DFT results

An O atom (bonded to 3 In; 3.94 Å from the defect) at an O vacancy (charge +2; the missing O was bonded to 1 In and 2 Zn; nearest metals Zn at 2.2 Å, In at 2.4 Å, Zn at 3.0 Å, Ga at 3.1 Å and Ga at 3.2 Å) in low-density a-InGaZnO4 model with ρ = 5.24 g·cm⁻³ was studied in r2SCAN meta-GGA (remark: not checked against measurements; a learned potential made the glass; without the cell's charged background, about 0.2 eV higher per unit of positive charge; with the core hole its sign may differ), where its initial-state O 1s core-level binding energy shift relative to the O average in the defect-free film equals -0.34 eV and its O 1s binding energy shift without final-state effects, relative to the same atom in the absence of the defect equals 0.15 eV.
Within r2SCAN meta-GGA, an O atom (bonded to 1 In, 1 Ga and 2 Zn; 3.08 Å from the defect) at an O vacancy holding one H (charge -1; as H on metal; the missing O was bonded to 4 In; nearest metals Ga at 1.7 Å, In at 1.7 Å, In at 1.8 Å, In at 3.2 Å and Zn at 3.6 Å) in a-In–Ga–Zn–O with cation ratio In:Ga:Zn = 4:1:1 (remark: not checked against measurements; a learned potential made the glass; it may ionize in a larger cell; metals trap two of the electrons, and in HSE06 such forms are almost never as stable as charge +1; without the cell's charged background, about 0.2 eV higher per unit of positive charge; with the core hole its sign may differ) is found to have an initial-state O 1s core-level binding energy shift relative to the O average in the defect-free film of 0.04 eV and an O 1s binding energy shift without final-state effects, relative to the same atom in the absence of the defect of 0.08 eV.
An O atom (bonded to 2 In and 1 Ga; 3.73 Å from the defect) at an O vacancy holding one H (charge -1; as H on metal; the missing O was bonded to 3 In and 1 Ga; nearest metals Ga at 1.7 Å, In at 1.8 Å, In at 2.5 Å, Ga at 3.6 Å and Ga at 3.7 Å) in amorphous In-Ga oxide (In:Ga = 1:1) was studied in r2SCAN meta-GGA (remark: not checked against measurements; a learned potential made the glass; metals trap two of the electrons, and in HSE06 such forms are almost never as stable as charge +1; without the cell's charged background, about 0.2 eV higher per unit of positive charge; with the core hole its sign may differ), where its initial-state O 1s core-level binding energy shift relative to the O average in the defect-free film equals -0.18 eV and its O 1s binding energy shift without final-state effects, relative to the same atom in the absence of the defect equals -0.41 eV.
Within r2SCAN meta-GGA, an O atom (bonded to 2 Ga and 1 Zn; 2.73 Å from the defect) at an O vacancy (charge 0; the missing O was bonded to 2 Ga and 1 Zn; nearest metals Ga at 1.3 Å, Ga at 1.3 Å, Zn at 3.0 Å, Zn at 3.0 Å and Zn at 3.5 Å) in a-In–Ga–Zn–O with cation ratio In:Ga:Zn = 1:3:6 (remark: not checked against measurements; a learned potential made the glass; includes a lasting rearrangement of the glass; with the core hole its sign may differ) is found to have an initial-state O 1s core-level binding energy shift relative to the O average in the defect-free film of 0.20 eV and an O 1s binding energy shift without final-state effects, relative to the same atom in the absence of the defect of -0.25 eV.